## amorphous indium gallium zinc oxide with an atomic ratio of In:Ga:Zn = 1:1:4, O atom (neighbours Zn at 1.94 Å (which has 4 O), Zn at 1.96 Å (4 O), Zn at 1.97 Å (4 O), Zn at 2.05 Å (5 O)), defect-free, quenched sample 4, 1 eV broadening, energy scale calibrated to ZnO's measured peak
r²SCAN with half a core hole results
remark: not checked against measurements; a learned potential made the glass
cross section at the 1st of 3 maxima in the O K-edge NEXAFS spectrum: 1.00 Mb
O K-edge absorption cross section at the 2nd of 3 peaks: 1.04 Mb
maximum cross-section of the 3rd of 3 peaks in the O K-edge absorption spectrum: 0.57 Mb

## amorphous InGaZnO4 of low density (4.75 g/cm³), O atom (neighbours Zn at 1.96 Å (which has 4 O), In at 2.11 Å (5 O), In at 2.13 Å (5 O), Zn at 2.32 Å (4 O)), defect-free, quenched sample 3, 1 eV broadening, energy scale calibrated to ZnO's measured peak
r²SCAN with half a core hole results
remark: not checked against measurements; a learned potential made the glass
cross section at the 1st of 2 maxima in the O K-edge NEXAFS spectrum: 1.20 Mb
O K-edge absorption cross section at the 2nd of 2 peaks: 0.79 Mb

## indium gallium oxide (amorphous, 1 In per 1 Ga), O atom (neighbours Ga at 1.82 Å (which has 4 O), In at 2.04 Å (4 O), In at 2.16 Å (5 O)), defect-free, quenched sample 2, rearranged to a lower form, 1 eV broadening, energy scale calibrated to ZnO's measured peak
r²SCAN with a full core hole results
remark: not checked against measurements; a learned potential made the glass
cross section at the 1st of 3 maxima in the O K-edge NEXAFS spectrum: 1.02 Mb
O K-edge absorption cross section at the 2nd of 3 peaks: 0.88 Mb
maximum cross-section of the 3rd of 3 peaks in the O K-edge absorption spectrum: 0.39 Mb

## amorphous indium gallium zinc oxide with an atomic ratio of In:Ga:Zn = 2:1:1, O atom (neighbours Zn at 1.89 Å (which has 4 O), Zn at 1.96 Å (4 O), In at 2.09 Å (5 O), Zn at 2.19 Å (5 O); 2.5 Å from the defect) at an O vacancy (charge +2; the missing O was bonded to 3 In and 1 Zn; nearest metals In at 2.1 Å, In at 2.4 Å, Zn at 2.5 Å, In at 2.8 Å and Zn at 3.1 Å), 1 eV broadening, energy scale calibrated to ZnO's measured peak
r²SCAN with half a core hole results
remark: not checked against measurements; a learned potential made the glass; includes a lasting rearrangement of the glass
cross section at the 1st of 5 maxima in the O K-edge NEXAFS spectrum: 1.00 Mb
O K-edge absorption cross section at the 2nd of 5 peaks: 1.06 Mb
maximum cross-section of the 3rd of 5 peaks in the O K-edge absorption spectrum: 0.59 Mb
σ_abs at the 4th of 5 O K-edge maxima: 0.55 Mb
σ_abs at the 5th of 5 O K-edge maxima: 0.50 Mb